Compound & Symmetry & System & Method & Remark & Result \\
\hline
Ta16AgAu & C2/m & - & EAM (force field) & - & transverse speed of sound in a polycrystal 1.957 km/s; elastic Debye temperature 248.9 K \\
kesterite-type copper zinc tin selenide & - & W$_\text{Sn}$, 1 in 5 & DFT (r2SCAN) & - & net spin moment of the cell 2 μB; largest spin moment on one atom 1.248 μB \\
NbMo2Se4Te2 & - & Cr substituting for Mo (next to 6 Se) in a sheet, 1 in 6 & DFT-PBEsol & doubtful: the cells may differ in a second way, such as a distortion that only some of them made, so their differences needn't come from the stated change & substitution energy 0.65 eV \\
Cu$_{2}$IrNi$_{3}$ & No. 164 & - & hybrid DFT (HSE06) & doubtful & volume 12.3 Å³/atom \\
ordered In$_{0.6}$Ga$_{0.4}$Te & No. 139 & - & PET-OMat-S (machine-learned potential) & without LO-TO splitting & highest zone-center phonon 115 cm-1 \\
AgRuScZr(110) slab & No. 99 & 9.0 Å film & r2SCAN+D3(BJ) & - & density of states within about 0.2 eV of the Fermi level 0.656 states/eV per atom \\
Ni$_{2}$SnTi$_{2}$(100) slab & No. 136 & 10.1 Å film & hybrid DFT (HSE06) & doubtful: it includes the strain energy of another functional's geometry & surface energy 2.08 J/m2 \\
K2SiAs2 & Ibam & neutral Ne interstitial, 30-atom cell, from the pure elements & r2SCAN+D3(BJ) & doubtful: it includes the strain energy of another functional's geometry & formation energy 0.42 eV \\
Al$_{4}$Ge$_{2}$RhY & No. 166 & Co$_\text{Rh}$, 1 in 4 & OFR2 & - & density of states within about 0.4 eV of the Fermi level 0.275 states/eV per atom \\
In3Ga5Sb8 & P-4m2 & Cd substituting for In (site 2 of 2), 1 in 6 & DFT (r2SCAN) & - & lattice constant a 8.857 Å; lattice constant c 6.317 Å; mean distance from the doped site to its 4 nearest neighbours 2.768 Å; change in volume per atom -0.406 % \\
GaIn$_{6}$Mg$_{5}$(001) slab & No. 71 & 20.2 Å film & DFT-PBEsol & doubtful & density of states within about 0.2 eV of the Fermi level 0.395 states/eV per atom \\
AgAu$_{5}$CaLa$_{2}$ & No. 38 & - & PET-OMat-S (machine-learned potential) & - & bulk modulus 60 GPa \\
ZrSnS4 & C2/c & sheet, 1 layer & PET-OMat-S+D3(BJ) (machine-learned potential) & - & formation energy -0.96 eV/atom \\
In$_{3}$IrLa$_{3}$Sn$_{2}$ & No. 189 & - & DFT (r2SCAN) & - & formation energy -0.81 eV/atom \\
Cu$_{6}$Pd & No. 166 & - & r2SCAN+SOC & - & density of states within about 0.4 eV of the Fermi level 0.290 states/eV per atom \\
RhCo2 & P4/nmm & (100) surface, 5.2 Å film & optPBE-vdW & - & work function 4.76 eV \\